Computed values

CeZnIn (P63/mmc) (+2.25% biaxial (11-20) strain at constant perpendicular cell length) was studied in PBEsol, where its electron spin polarization in an energy window around EF equals 60.18 %, its maximum atom-resolved spin moment equals 0.759 μB and its mean in-plane stress σ∥ (positive = tensile) equals 2.797 GPa.
Within r2SCAN, Rb2CuAgHfTe4 (C222) is found to have a calculated direct gap Eg,dir of 1.950 eV.
Ba3Sb2P (P-62m) was studied in PBEsol, where its calculated direct gap Eg,dir equals 0.618 eV.
Within r2SCAN, L12 TiPd3 (-3% biaxial (111) strain at constant perpendicular cell length) is found to have an average DOS within approximately ±0.2 eV of the Fermi level of 0.429 states/eV per atom, a mean Fermi speed of 2.499 10⁵ m/s, a strain energy of 45.26 meV atom⁻¹ and a mean in-plane stress σ∥ (positive = tensile) of -17.53 GPa.